Simulation summary

DFT-PBEsol run on PdNi [R-3m], (10-10) surface, 5.4 Å film finished: density of states within about 0.2 eV of the Fermi level = 1.672 states/eV per atom, spin polarisation near the Fermi level = -74.07 %, largest spin moment on one atom = 0.938 μB
LDA+SOC run on MgAl2, (0001) film, about 7 Å thick ({111} on the underlying cubic axes), with In for the outermost Al finished: density of states within about 0.2 eV of the Fermi level = 0.497 states/eV per atom
DFT-PBEsol run on L10 NiZn [P4/mmm], (110) surface, 11.5 Å film finished: density of states within about 0.2 eV of the Fermi level = 0.443 states/eV per atom
DFT-PBEsol run on orthorhombic MgCuSe₂ [Pmn2₁], (100) slab, 8.0 Å film finished: density of states within about 0.2 eV of the Fermi level = 0.565 states/eV per atom
DFT-PBE run on Mg2MnB6 [C2/m] finished: density of states within about 0.2 eV of the Fermi level = 0.293 states/eV per atom, spin polarisation near the Fermi level = 0.49 %, largest spin moment on one atom = 2.693 μB
WC run on AuGaAl, (110) film, about 11 Å thick, with Mg for the outermost Al finished: density of states within about 0.2 eV of the Fermi level = 0.383 states/eV per atom
r2SCAN+SOC run on ThS [Fm-3m], (110) surface, 4.0 Å film (remark: doubtful) finished: density of states within about 0.2 eV of the Fermi level = 1.018 states/eV per atom
DFT-PBE run on FeB-type HfSi [Pnma], (100) surface, 3.5 Å film finished: density of states within about 0.2 eV of the Fermi level = 0.878 states/eV per atom
DFT-PBE run on monoclinic Ru₂PtNi [C2/m], (010) slab, 8.1 Å film finished: density of states within about 0.2 eV of the Fermi level = 1.722 states/eV per atom
DFT (LDA) run on hexagonal NbSiC₂ [P6₃mc], (101̄0) slab, 8.3 Å film finished: density of states within about 0.2 eV of the Fermi level = 0.338 states/eV per atom
DFT-r2SCAN run on orthorhombic FeCoB [Fmmm], (110) slab, 7.1 Å film finished: density of states within about 0.2 eV of the Fermi level = 0.599 states/eV per atom, spin polarisation near the Fermi level = -42.48 %, largest spin moment on one atom = 2.839 μB
DFT-PBE run on Heusler TiRu₂Al [Fm3̄m], (110) slab, 8.5 Å film finished: density of states within about 0.2 eV of the Fermi level = 0.698 states/eV per atom